First-principles data

(di-sec-butylamino)silane adsorbed on α-cristobalite SiO2(101) with 4.9 single silanols per nm² (adsorbed without dissociation, 0.61/nm²) was studied in RPBE-D3//r2SCAN+rVV10 (remark: the same calculation in r2SCAN+rVV10 missed its lab check), where its adsorption energy (negative if bound) equals -0.65 eV.